Simulation summary

According to DFT (r2SCAN), O on S's site at the S core of the 30° Shockley partial in ZnS in F$\bar{4}$3m (Burgers vector 1/6⟨112⟩, line along ⟨110⟩, glide plane (111), core structure: glide set, unreconstructed, one defect per 15.2 Å of line) has a d$_{NN}$(O) at the dislocation core, q = 0 of 1.89 angstrom, a net atomic charge of O at the dislocation core from Löwdin population analysis, charge state 0 of -1.27 e, a separation between the most favourable binding site and the centre of the dislocation core in charge state 0 of 0.5 angstrom and an excess Voronoi cell volume in the defect-free core at its preferred segregation site (charge state 0) of 10.1 %.